DFT results

crystal, space group, measured, method, result
K₄Hf₂O₂F₁₀, C2/m, -, hybrid DFT (HSE06), calculated minimum direct band gap 6.24 eV
Mn₄RbO₈, P2/m, -, hybrid DFT (HSE06), calculated minimum direct band gap 2.21 eV
Al₈Fe₃Mg₉Si₁₂O₄₈, C2, -, r²SCAN+U, calculated minimum direct band gap 3.39 eV
CdHgMg₂Se₄, I-42m, -, hybrid DFT (HSE06), calculated minimum direct band gap 1.98 eV
Cd₄Sb₃As, P2₁, -, hybrid DFT (HSE06), calculated minimum direct band gap 0.47 eV
NaSi₃As, R3m, -, hybrid DFT (HSE06), calculated minimum direct band gap 1.27 eV
Cd4ZnTe5, R3m, "Cd0.8Zn0.2Te (alloy, F-43m): optical gap = 1.57 eV (300 K, transmission cut-on energy, optical transmission)", hybrid DFT (HSE06), calculated minimum direct band gap 1.57 eV
HfFeTe, F-43m, -, hybrid DFT (HSE06), calculated minimum direct band gap 2.36 eV
Ga₈Sr₄Ge₁₅, R3, -, hybrid DFT (HSE06), calculated minimum direct band gap 0.83 eV
GaTeCl, Pnnm, GaTeCl (phase not stated): density = 4.17 g/cm³, HSE06+D3, calculated minimum direct band gap 3.17 eV; crystallographic density Dx 4.64 g cm⁻³; formation energy ΔEcp relative to the most competing phases -44 meV/atom
TiHfBa₂O₆, Fm-3m, -, hybrid DFT (HSE06), calculated minimum direct band gap 4.03 eV; crystallographic density Dx 7.34 g cm⁻³; formation energy ΔEcp relative to the most competing phases 5 meV/atom
Pb₄SrSe₅, I4/m, -, hybrid DFT (HSE06), calculated minimum direct band gap 1.54 eV